Relaxed structures from a DFT study of these cases:
- an O vacancy with added F near the interface of amorphous HfO2 on amorphous Al2O3
- an O vacancy near the interface of amorphous HfO2 on amorphous Al2O3

They can include metastable forms and reference structures, such as a clean host or a free molecule. Learned potentials proposed many of the starting structures, and made any amorphous part.

A periodic cell (Al52FHf40O157, charge +1), relaxed in r2SCAN:
250
Lattice="11 0 0 0 11 0 0 0 23.3476" pbc="T T T"
Al 7.778 5.723 0.02
Al 3.293 7.2 0.067
O 0.741 4.536 0.174
Hf 0.018 6.588 0.265
Hf 1.188 9.545 0.36
O 2.418 0.2 0.529
Hf 4.718 2.268 0.48
O 9.683 3.072 0.51
O 3.74 5.491 0.572
O 7.1 7.256 0.616
Hf 8.192 1.826 0.816
Hf 4.508 9.998 1.026
Hf 8.042 8.949 1.088
O 1.716 7.658 1.205
O 10.017 8.235 1.159
O 4.417 7.845 1.366
O 8.6 10.969 1.46
O 7.458 4.979 1.616
O 1.011 1.982 1.673
O 6.307 9.824 1.838
Hf 5.354 5.827 1.884
O 4.415 1.107 2.029
O 5.047 3.748 1.96
O 10.155 5.64 2.015
Hf 0.062 3.792 2.171
O 0.81 9.947 2.334
O 7.058 1.76 2.602
O 3.371 9.931 2.676
Hf 2.332 0.746 2.767
O 1.636 4.452 3.05
Hf 2.873 7.99 3.116
Hf 10.629 8.409 3.152
O 8.432 9.049 3.175
O 3.894 6.278 3.344
Hf 8.43 5.274 3.364
Hf 7.374 10.901 3.397
O 9.54 3.485 3.545
O 6.582 6.468 3.505
Hf 5.301 2.628 3.674
O 1.126 7.243 3.728
O 3.481 1.841 4.133
O 9.417 6.984 4.173
O 7.077 3.954 4.346
O 1.257 0.874 4.449
O 8.975 0.564 4.479
O 4.521 4.225 4.608
Hf 2.625 5.125 4.624
Hf 7.465 7.935 4.743
O 6.35 9.744 4.74
O 3.21 8.487 5.002
O 10.753 9.183 4.996
O 6.465 1.527 5.126
Hf 8.396 2.507 5.057
Hf 10.768 0.125 5.496
O 1.894 3.494 5.559
Hf 5.732 5.547 5.637
O 7.767 6.024 5.714
O 5.766 7.571 5.885
O 1.359 6.046 6.042
Hf 4.646 9.271 6.038
O 4.178 0.248 6.065
Hf 2.637 1.623 6.102
O 10.076 5.085 6.103
Hf 10.568 7.18 6.059
O 10.291 2.091 6.184
O 8.574 8.601 6.231
O 3.835 5.804 6.509
O 1.426 0.021 6.827
O 8.107 3.179 6.907
O 4.344 2.804 6.957
Hf 0.644 4.128 7.011
Hf 5.655 1.228 7.169
O 0.939 8.207 7.304
O 9.909 10.627 7.419
O 7.734 0.822 7.474
O 6.307 5.021 7.517
Hf 8.446 5.116 7.473
Hf 7.928 9.833 7.583
Hf 2.575 6.949 7.66
O 5.885 10.116 7.685
O 1.615 2.434 7.83
O 9.622 6.92 7.837
O 3.711 8.694 7.855
Hf 9.424 1.793 8.079
O 10.08 3.804 8.405
O 1.49 5.345 8.404
Hf 0.662 9.932 8.354
Hf 4.866 4.05 8.561
O 3.877 0.796 8.654
O 6.001 2.375 8.874
O 4.113 5.909 9.279
O 0.011 0.827 9.362
O 8.404 9.23 9.366
Hf 4.294 9.938 9.421
O 8.397 5.481 9.527
Hf 2.217 1.664 9.607
O 3.203 3.517 9.673
O 2.134 10.343 9.744
Hf 9.449 7.325 9.847
O 2.242 7.319 9.931
O 0.004 8.682 9.906
O 8.86 2.178 9.983
O 5.798 8.46 10.008
Hf 2.19 5.231 10.284
O 5.886 10.957 10.396
O 0.808 3.764 10.546
Hf 9.616 4.042 10.492
O 5.64 4.001 10.733
Hf 5.602 1.911 10.819
Hf 4.535 7.142 10.848
O 10.565 6.038 10.983
Hf 7.261 9.598 11.055
O 3.731 1.496 11.236
O 3.65 8.964 11.239
Hf 10.211 0.831 11.277
Hf 1.533 8.888 11.335
O 8.398 7.861 11.485
O 1.298 1.435 11.589
O 8.276 0.251 11.757
O 8.289 4.437 12.01
Al 6.566 4.772 11.959
O 3.212 5.949 11.996
O 6.154 6.5 11.993
O 10.179 2.688 12.101
O 10.99 10.104 12.094
Al 0.887 3.163 12.222
O 6.492 2.051 12.644
Al 2.754 1.192 12.714
Al 10.753 6.264 12.745
O 1.117 7.443 12.827
Al 7.494 7.322 12.953
O 6.839 9.079 12.992
O 0.656 4.766 13.097
O 2.129 10.446 13.215
Al 8.145 1.314 13.3
O 2.263 2.9 13.359
O 9.081 6.323 13.544
O 4.261 0.606 13.627
Al 2.704 6.609 13.602
O 9.837 0.718 13.681
O 6.601 4.566 13.759
Al 8.393 4.526 13.919
Al 0.343 10.654 13.861
O 3.531 8.175 13.996
Al 5.647 1.508 14.116
Al 3.575 9.996 14.25
O 8.643 2.798 14.274
O 4.36 5.836 14.434
O 7.033 0.459 14.508
Al 1.54 4.079 14.671
O 6.747 7.26 14.717
Al 6.83 9.694 14.657
O 0.877 1.19 14.89
Al 10.233 2.102 14.902
Al 5.347 4.534 14.925
Al 4.896 7.5 14.989
O 1.957 5.832 15.079
O 10.822 9.618 15.202
O 5.25 2.776 15.323
O 10.851 3.797 15.344
O 5.177 9.459 15.297
O 8.217 9.149 15.614
O 8.433 5.189 15.751
O 3.083 10.802 15.772
Al 8.205 7.274 15.857
Al 2.205 1.34 16.034
O 2.429 3.195 15.984
O 9.982 7.065 16.198
O 9.657 1.195 16.312
Al 9.327 10.393 16.332
Al 10.29 5.195 16.399
Al 0.065 8.44 16.494
F 5.897 4.95 16.685
O 4.303 7.253 16.656
Al 2.314 6.259 16.816
Al 4.329 10.268 16.993
Al 5.547 2.301 17.073
O 7.257 2.866 17.239
O 1.637 7.92 17.153
O 5.37 0.641 17.333
Al 7.782 4.617 17.304
O 0.741 5.516 17.357
Al 8.504 1.641 17.526
O 7.329 7.106 17.453
O 10.35 9.684 17.623
O 8.009 10.965 17.587
O 2.557 1.543 17.741
Al 2.603 3.373 17.779
Al 5.588 7.584 17.799
O 9.574 4.398 17.911
O 3.2 5.178 17.957
O 5.484 9.288 18.028
O 4.539 3.206 18.19
O 2.949 10.064 18.209
Al 4.853 4.917 18.603
Al 2.092 8.658 18.699
Al 6.819 10.269 18.652
O 1.175 3.536 18.913
Al 0.175 5.042 19.022
O 7.531 5.054 19.019
O 9.082 2.066 19.106
Al 2.697 0.512 19.248
O 5.332 6.535 19.166
Al 7.965 6.973 19.242
Al 10.687 10.382 19.224
O 0.859 0.645 19.533
O 9.682 6.852 19.494
O 7.627 8.867 19.462
Al 8.798 3.834 19.598
O 0.649 8.982 19.68
O 1.082 6.265 19.99
O 3.045 7.927 19.96
O 6.681 0.434 20.078
Al 0.977 2.321 20.179
O 2.753 2.032 20.251
O 5.221 4.414 20.348
O 9.443 10.793 20.38
Al 8.247 1.271 20.52
O 10.264 4.207 20.528
Al 10.944 7.557 20.458
O 3.762 10.672 20.558
Al 3.863 3.234 20.712
Al 2.635 6.354 20.837
O 7.814 3.041 20.861
Al 5.7 6.101 21.026
O 7.239 6.983 20.965
O 2.865 4.579 21.21
Al 7.245 8.727 21.18
Al 3.96 8.908 21.157
Al 5.292 0.284 21.277
O 5.067 2.234 21.506
O 5.655 9.373 21.501
Al 6.398 3.474 21.7
O 4.3 6.971 21.736
O 0.503 2.438 21.905
Al 9.531 10.628 22.134
O 0.008 8.098 22.164
O 8.465 1.018 22.298
Al 10.382 3.885 22.361
O 6.407 5.101 22.407
O 8.361 9.316 22.426
O 1.911 6.415 22.485
O 9.434 5.539 22.719
O 3.122 8.991 22.801
O 0.07 10.977 22.875
Al 2.478 4.615 22.992
O 5.201 0.366 23.059
O 2.869 2.833 23.208
Al 1.351 1.581 23.286
O 6.638 2.735 23.338

A periodic cell (Al52FHf40O157, charge +1), relaxed in r2SCAN:
250
Lattice="11 0 0 0 11 0 0 0 23.3476" pbc="T T T"
O 6.667 2.805 0.001
Al 3.253 7.267 0.026
Al 7.788 5.737 0.068
O 0.751 4.566 0.155
Hf 10.992 6.6 0.284
Hf 1.151 9.535 0.33
O 2.295 0.249 0.425
Hf 4.799 2.276 0.474
O 9.713 3.038 0.477
O 3.729 5.592 0.529
O 7.031 7.242 0.677
Hf 8.184 1.82 0.8
Hf 4.496 10.025 1.027
Hf 7.985 8.95 1.114
O 1.694 7.685 1.18
O 9.929 8.188 1.184
O 4.38 7.906 1.334
O 8.561 10.963 1.464
O 1.018 2.036 1.623
O 7.474 4.977 1.645
Hf 5.342 5.868 1.867
O 6.261 9.834 1.887
O 4.335 1.111 1.993
O 5.028 3.788 1.959
O 10.155 5.644 2.012
Hf 0.056 3.825 2.17
O 0.721 9.975 2.283
O 6.978 1.75 2.537
O 3.267 9.956 2.61
Hf 2.315 0.793 2.735
O 1.627 4.459 3.06
Hf 2.848 8.006 3.098
Hf 10.589 8.455 3.155
O 8.4 9.07 3.193
O 3.869 6.294 3.308
Hf 8.416 5.277 3.397
Hf 7.348 10.933 3.428
O 9.538 3.488 3.543
O 6.561 6.472 3.519
Hf 5.299 2.661 3.672
O 1.099 7.285 3.704
O 3.485 1.859 4.122
O 9.405 6.995 4.17
O 1.257 0.893 4.429
O 7.077 3.945 4.357
O 8.986 0.589 4.457
O 4.522 4.252 4.614
Hf 2.629 5.14 4.633
Hf 7.454 7.943 4.754
O 6.351 9.752 4.769
O 3.225 8.53 4.959
O 10.736 9.201 5.004
O 6.485 1.511 5.082
Hf 8.411 2.515 5.079
Hf 10.779 0.141 5.498
O 1.911 3.504 5.563
Hf 5.726 5.558 5.662
O 7.766 6.019 5.715
O 5.77 7.579 5.907
O 1.344 6.052 6.034
Hf 4.642 9.275 6.048
O 4.19 0.257 6.056
Hf 2.651 1.629 6.102
O 10.069 5.074 6.101
Hf 10.553 7.181 6.059
O 10.297 2.1 6.191
O 8.577 8.587 6.243
O 3.821 5.852 6.484
O 1.434 0.022 6.814
O 8.101 3.175 6.926
O 4.374 2.808 6.963
Hf 0.646 4.121 7.013
Hf 5.663 1.22 7.175
O 0.934 8.21 7.296
O 7.743 0.813 7.442
O 9.916 10.629 7.422
O 6.306 5.029 7.533
Hf 8.449 5.112 7.486
Hf 7.934 9.825 7.591
Hf 2.556 6.952 7.67
O 5.888 10.111 7.694
O 1.631 2.429 7.825
O 9.629 6.907 7.841
O 3.702 8.693 7.852
Hf 9.427 1.782 8.092
O 10.09 3.791 8.412
O 1.501 5.329 8.403
Hf 0.673 9.934 8.36
O 3.889 0.781 8.646
Hf 4.902 4.028 8.607
O 6.025 2.34 8.887
O 4.138 5.891 9.304
O 0.03 0.824 9.361
O 8.412 9.223 9.371
Hf 4.302 9.921 9.429
O 8.409 5.466 9.534
Hf 2.237 1.658 9.611
O 3.214 3.511 9.662
O 2.148 10.334 9.746
O 2.243 7.302 9.919
Hf 9.461 7.311 9.858
O 0.014 8.677 9.901
O 8.861 2.16 9.985
O 5.803 8.44 10.009
Hf 2.211 5.223 10.289
O 5.897 10.928 10.402
Hf 9.64 4.023 10.505
O 0.836 3.757 10.562
O 5.664 3.97 10.736
Hf 5.641 1.874 10.837
Hf 4.557 7.125 10.872
O 10.577 6.028 10.996
Hf 7.272 9.569 11.073
O 3.754 1.503 11.227
O 3.655 8.943 11.247
Hf 10.238 0.803 11.287
Hf 1.541 8.859 11.345
O 8.391 7.837 11.476
O 1.328 1.417 11.593
O 8.31 0.207 11.762
O 8.309 4.408 12.012
Al 6.589 4.75 11.961
O 3.222 5.936 12.014
O 6.17 6.474 12.002
O 10.206 2.663 12.082
O 0.021 10.081 12.1
Al 0.91 3.147 12.239
O 6.543 1.995 12.645
Al 2.786 1.169 12.712
Al 10.761 6.247 12.768
O 1.136 7.424 12.835
Al 7.504 7.296 12.973
O 6.863 9.047 13.015
O 0.638 4.734 13.127
O 2.148 10.429 13.237
Al 8.181 1.252 13.319
O 2.292 2.882 13.373
O 4.325 0.52 13.546
O 9.066 6.326 13.521
Al 2.743 6.594 13.64
O 9.889 0.698 13.67
O 6.597 4.516 13.745
Al 8.398 4.471 13.924
Al 0.381 10.645 13.878
O 3.566 8.161 14.041
Al 5.684 1.43 14.093
Al 3.607 9.977 14.248
O 8.684 2.745 14.251
O 7.062 0.377 14.518
O 4.376 5.831 14.493
Al 1.557 4.068 14.705
Al 6.854 9.594 14.711
O 6.75 7.268 14.771
O 0.921 1.187 14.908
Al 10.268 2.073 14.917
Al 5.337 4.469 14.913
O 1.965 5.815 15.092
Al 4.888 7.476 15.129
O 10.827 9.626 15.215
O 5.23 2.683 15.278
O 10.887 3.744 15.396
O 5.188 9.423 15.376
O 8.513 5.114 15.676
O 8.249 9.08 15.687
O 3.167 10.889 15.742
Al 8.265 7.188 15.855
Al 2.248 1.4 16.049
O 2.486 3.234 16.019
O 10.06 7.01 16.092
O 9.718 1.153 16.325
Al 10.305 5.167 16.404
Al 9.341 10.366 16.373
F 5.932 4.968 16.539
Al 0.052 8.405 16.454
O 4.035 7.27 16.728
Al 2.352 6.212 16.853
Al 5.645 2.249 17.019
O 7.324 2.844 17.015
Al 4.32 10.274 16.981
O 1.565 7.884 17.165
Al 7.728 4.79 17.266
O 5.471 0.563 17.414
O 0.768 5.469 17.365
Al 8.505 1.648 17.462
O 7.676 6.719 17.488
O 8.018 10.963 17.562
O 10.379 9.637 17.661
O 2.638 1.573 17.756
Al 2.738 3.409 17.841
O 9.505 4.564 18.005
O 4.661 3.168 18.114
O 3.302 5.177 18.077
O 5.348 9.217 18.091
O 2.873 10.102 18.15
Al 4.628 7.663 18.32
Al 6.675 10.37 18.537
Al 1.971 8.724 18.629
Al 5.192 4.724 18.758
O 1.194 3.528 18.907
O 7.127 4.568 18.93
Al 0.191 5.013 19.018
O 9.01 2.078 19.073
Al 2.706 0.547 19.239
O 5.422 6.45 19.218
Al 7.948 7.269 19.157
Al 10.684 10.411 19.239
O 7.545 9.006 19.403
O 0.857 0.681 19.511
Al 8.712 3.823 19.555
O 9.594 7.073 19.614
O 3.239 7.917 19.615
O 0.712 9.063 19.795
O 1.045 6.38 19.92
O 6.661 0.452 20.049
Al 1.011 2.338 20.176
O 2.772 2.038 20.286
O 9.439 10.813 20.396
Al 8.212 1.285 20.505
O 10.228 4.251 20.5
Al 10.923 7.636 20.516
O 3.764 10.665 20.508
O 5.111 4.391 20.57
Al 2.614 6.325 20.728
O 7.211 7.048 20.887
O 7.901 3.061 20.966
Al 3.733 3.196 21.107
O 2.683 4.614 21.131
Al 5.701 6.126 21.06
Al 7.204 8.784 21.129
Al 3.953 8.941 21.122
Al 5.295 0.316 21.26
O 5.151 2.169 21.489
O 5.624 9.39 21.501
O 4.224 7.034 21.629
Al 6.404 3.503 21.681
O 0.487 2.443 21.897
Al 9.424 10.594 22.134
O 10.998 8.193 22.225
O 8.354 0.97 22.302
Al 10.356 3.914 22.322
O 6.456 5.154 22.416
O 1.882 6.497 22.412
O 8.296 9.277 22.434
O 9.43 5.564 22.73
O 3.075 9.024 22.734
Al 2.465 4.73 22.941
O 10.912 10.982 22.942
O 3.188 3.063 22.951
O 5.217 0.353 23.062
Al 0.989 1.421 23.291

A periodic cell (Al52FHf40O157, charge +1), relaxed in r2SCAN:
250
Lattice="11 0 0 0 11 0 0 0 23.3476" pbc="T T T"
Al 3.322 7.242 0.048
Al 7.808 5.723 0.065
O 0.777 4.56 0.166
Hf 0.023 6.602 0.278
O 2.33 0.248 0.449
Hf 1.187 9.533 0.352
Hf 4.803 2.244 0.454
O 9.73 3.036 0.5
O 3.731 5.567 0.593
O 7.038 7.212 0.719
Hf 8.213 1.798 0.806
Hf 7.988 8.927 1.099
Hf 4.506 10.001 1.06
O 1.668 7.692 1.244
O 9.935 8.188 1.157
O 4.4 7.881 1.385
O 8.566 10.932 1.46
O 1.032 2.028 1.621
O 7.527 4.956 1.655
O 5.073 3.755 1.948
Hf 5.389 5.835 1.856
O 6.275 9.797 1.916
O 4.365 1.098 2.01
O 10.207 5.657 2.022
Hf 0.084 3.821 2.173
O 0.711 9.995 2.286
O 7.038 1.737 2.57
O 3.265 9.936 2.641
Hf 2.328 0.784 2.735
O 1.664 4.441 3.06
Hf 2.878 7.974 3.127
Hf 10.624 8.419 3.126
O 8.427 9.044 3.185
O 3.912 6.274 3.347
Hf 8.448 5.265 3.404
Hf 7.374 10.9 3.417
O 9.566 3.48 3.545
O 6.583 6.45 3.527
Hf 5.314 2.632 3.657
O 1.125 7.265 3.763
O 3.492 1.846 4.124
O 9.431 6.988 4.169
O 1.265 0.89 4.427
O 7.094 3.937 4.352
O 8.997 0.565 4.46
O 4.543 4.218 4.612
Hf 2.658 5.113 4.629
Hf 7.484 7.929 4.749
O 6.391 9.747 4.8
O 3.251 8.496 4.994
O 10.755 9.185 4.981
O 6.483 1.512 5.1
Hf 8.419 2.498 5.057
Hf 10.788 0.123 5.477
O 1.909 3.489 5.558
Hf 5.755 5.543 5.627
O 7.793 6.005 5.698
O 5.789 7.561 5.905
Hf 10.609 7.179 6.034
O 4.192 0.241 6.063
Hf 2.653 1.618 6.089
O 10.106 5.077 6.079
O 1.397 6.037 6.053
Hf 4.67 9.264 6.061
O 10.308 2.084 6.175
O 8.602 8.57 6.241
O 3.864 5.774 6.538
O 1.441 0.016 6.809
O 4.354 2.794 6.939
O 8.128 3.174 6.902
Hf 0.666 4.129 7.01
Hf 5.67 1.224 7.157
O 0.97 8.204 7.295
O 7.751 0.818 7.439
O 9.922 10.619 7.408
O 6.336 5.017 7.511
Hf 8.474 5.111 7.46
Hf 7.939 9.827 7.561
Hf 2.599 6.935 7.676
O 5.894 10.122 7.704
O 1.628 2.429 7.822
O 9.668 6.898 7.825
O 3.723 8.689 7.868
Hf 9.439 1.782 8.064
Hf 0.679 9.928 8.339
O 10.097 3.799 8.393
O 1.496 5.346 8.422
Hf 4.873 4.058 8.531
O 3.885 0.802 8.664
O 6.008 2.375 8.852
O 4.11 5.909 9.283
O 8.399 9.213 9.345
O 0.024 0.822 9.352
Hf 4.292 9.946 9.434
O 8.408 5.478 9.514
Hf 2.215 1.672 9.607
O 3.221 3.517 9.664
O 2.141 10.336 9.743
Hf 9.462 7.316 9.828
O 0.012 8.68 9.893
O 8.867 2.169 9.962
O 2.26 7.315 9.953
O 5.782 8.465 10.014
Hf 2.2 5.218 10.297
O 5.884 10.958 10.404
O 0.838 3.722 10.524
Hf 9.629 4.03 10.474
O 5.644 4.004 10.695
Hf 5.583 1.914 10.794
Hf 4.517 7.15 10.853
O 10.586 6.022 10.962
Hf 7.261 9.587 11.041
O 3.716 1.504 11.237
Hf 10.21 0.818 11.264
Hf 1.523 8.885 11.336
O 3.641 8.968 11.283
O 8.408 7.854 11.469
O 1.296 1.403 11.595
O 8.279 0.236 11.737
Al 6.581 4.788 11.895
O 8.292 4.423 11.978
O 3.224 5.953 12.032
O 6.156 6.508 11.971
O 10.18 2.681 12.074
O 10.988 10.099 12.098
Al 0.891 3.128 12.204
O 6.48 2.025 12.618
Al 2.757 1.162 12.716
Al 10.752 6.247 12.73
O 1.113 7.438 12.817
Al 7.498 7.319 12.939
O 6.853 9.073 12.985
O 0.653 4.738 13.053
Al 8.128 1.3 13.273
O 2.111 10.442 13.272
O 2.251 2.869 13.369
O 9.07 6.296 13.512
O 4.282 0.553 13.58
Al 2.694 6.625 13.632
O 9.832 0.739 13.654
O 6.565 4.561 13.687
Al 8.361 4.516 13.893
Al 0.322 10.675 13.87
Al 5.644 1.476 14.093
O 8.602 2.789 14.242
O 3.499 8.153 14.163
Al 3.576 9.995 14.292
O 7.031 0.434 14.497
O 4.29 5.821 14.543
Al 1.478 4.074 14.637
O 6.752 7.258 14.703
Al 6.802 9.668 14.656
Al 5.316 4.484 14.841
O 0.836 1.212 14.935
Al 10.188 2.104 14.893
O 1.807 5.856 15.038
Al 4.93 7.469 15.12
O 10.728 9.671 15.196
O 5.228 2.74 15.295
O 10.793 3.804 15.313
O 5.157 9.468 15.327
O 8.394 5.168 15.732
O 8.143 9.137 15.69
O 3.114 10.939 15.763
Al 8.194 7.248 15.852
O 2.352 3.274 15.993
Al 2.174 1.439 16.057
O 9.96 7.09 16.107
O 9.584 1.228 16.304
Al 10.138 5.135 16.376
Al 9.233 10.435 16.355
F 5.982 4.966 16.503
Al 10.964 8.502 16.475
Al 1.879 6.277 16.748
O 4.773 7.083 16.856
Al 4.253 10.424 17.041
Al 5.482 2.444 17.118
O 1.576 7.995 17.094
O 7.2 2.929 17.301
Al 7.712 4.716 17.378
O 0.458 5.594 17.408
O 5.331 0.772 17.534
Al 8.453 1.706 17.529
O 7.476 6.908 17.51
O 7.929 0.023 17.576
O 10.288 9.733 17.63
O 2.634 1.648 17.754
Al 2.618 3.494 17.796
O 2.907 5.404 17.822
O 4.493 3.637 17.941
O 9.465 4.321 17.899
Al 4.629 5.493 17.898
O 5.352 9.395 17.99
Al 5.915 7.773 18.088
O 2.852 10.157 18.191
Al 6.636 10.452 18.581
Al 2.075 8.701 18.671
O 1.157 3.617 18.886
O 9.076 1.999 19.126
Al 0.128 5.098 19.094
O 7.569 5.013 19.174
O 5.358 6.479 19.2
Al 10.687 10.454 19.211
Al 2.693 0.599 19.278
O 7.287 8.74 19.303
Al 7.992 6.795 19.36
O 0.84 0.739 19.533
Al 8.797 3.757 19.616
O 9.687 6.903 19.589
O 0.652 9.052 19.665
O 3.05 7.969 19.914
O 1.061 6.36 19.978
O 6.689 0.387 20.115
O 2.776 2.121 20.249
Al 1.011 2.422 20.181
O 9.401 10.689 20.372
Al 8.237 1.229 20.549
O 10.276 4.196 20.531
Al 10.961 7.652 20.49
O 5.174 4.326 20.643
O 3.737 10.696 20.555
Al 2.631 6.4 20.804
O 7.86 2.989 20.921
Al 5.671 6.004 21.032
O 7.214 6.969 21.011
Al 3.798 3.25 21.062
O 2.713 4.658 21.137
Al 7.149 8.712 21.106
Al 3.927 8.932 21.147
Al 5.28 0.284 21.306
O 5.132 2.103 21.515
O 5.603 9.377 21.499
Al 6.395 3.476 21.684
O 4.283 6.986 21.72
O 0.516 2.447 21.916
Al 9.467 10.508 22.124
O 0.014 8.211 22.194
O 8.459 0.937 22.313
Al 10.401 3.904 22.373
O 8.267 9.237 22.401
O 6.469 5.102 22.488
O 1.901 6.508 22.483
O 9.46 5.552 22.732
O 3.116 9.016 22.811
O 3.195 3.052 22.948
O 10.963 10.957 22.907
Al 2.499 4.718 22.951
O 5.257 0.308 23.105
Al 1.028 1.412 23.286
O 6.69 2.731 23.342
